DFT results

Q: What does RPBE+D3 give for orthorhombic Al2GaP2As(010) surface [Imm2] (film thickness 3.9 Å) (remark: doubtful: it includes the strain energy of another functional's geometry)?
A: The γ_surf is 0.81 J m⁻².

Q: What does LDA give for hexagonal RhGe(11-20) surface [P6_3mc] (film thickness 5.6 Å) (remark: doubtful: it includes the strain energy of another functional's geometry)?
A: The γ_surf is 0.67 J m⁻².

Task: estimate the PET-OMat-S (machine-learned potential) result for orthorhombic FeCoB(110) surface [Fmmm] (film thickness 7.2 Å).
Answer: γ_surf 2.63 J m⁻²

Q: What does PET-MAD-S 1.6 (machine-learned potential) give for tetragonal SrCa2F6(100) surface [I4/mmm] (film thickness 7.8 Å)?
A: The γ_surf is 0.69 J m⁻².

Task: estimate the EAM (force field) result for cubic NiAg3(111) surface [Pm-3m] (film thickness 6.9 Å).
Answer: γ_surf 1.01 J m⁻²

Q: What does PBEsol give for the (100) surface of D022 VAl3 [I4/mmm] (3.8 Å film) (remark: doubtful: it includes the strain energy of another functional's geometry)?
A: The γ_surf is 2.06 J m⁻².

Q: What does LDA give for monoclinic Al2Cu(100) surface [C2/m] (film thickness 4.0 Å) (remark: doubtful: it includes the strain energy of another functional's geometry)?
A: The γ_surf is 1.41 J m⁻².

Q: What does LDA give for trigonal CoPd(10-10) surface [P-3m1] (film thickness 4.5 Å)?
A: The γ_surf is 2.13 J m⁻².

Task: estimate the PET-OMat-S (machine-learned potential) result for cubic LuH2(111) surface (film thickness 14.5 Å).
Answer: γ_surf 0.87 J m⁻²

Q: What does PET-OMat-S (machine-learned potential) give for trigonal ZrSiC2(11-20) surface [P3m1] (film thickness 6.6 Å) (remark: doubtful: the cells may differ in a second way, such as a distortion that only some of them made, so their differences needn't come from the stated change)?
A: The γ_surf is 1.18 J m⁻².

Q: What does PBE give for hexagonal close-packed Ti(0001) surface (film thickness 16.2 Å)?
A: The γ_surf is 1.95 J m⁻².
Measurements on Ti (P63/mmc) find a mean surface energy of 1.7 J/m².

Q: What does r2SCAN give for orthorhombic HfZrO4(100) surface [Pmmn] (film thickness 7.1 Å) (remark: doubtful: it includes the strain energy of another functional's geometry)?
A: The γ_surf is 1.25 J m⁻².

Task: estimate the LDA result for monoclinic PdPTe(010) surface [Cm] (film thickness 9.1 Å).
Answer: γ_surf 0.84 J m⁻²

Q: What does PBE give for hexagonal LiZn3(0001) surface [P6_3/mmc] (film thickness 4.4 Å)?
A: The γ_surf is 0.71 J m⁻².

Task: estimate the LDA result for trigonal Ti2CN(10-10) surface [P-3m1] (film thickness 10.4 Å) (remark: doubtful: it includes the strain energy of another functional's geometry).
Answer: γ_surf 2.84 J m⁻²

Task: estimate the PET-OMAD-S (machine-learned potential) result for laurionite-type HPbOBr(100) surface (film thickness 3.6 Å).
Answer: γ_surf 0.29 J m⁻²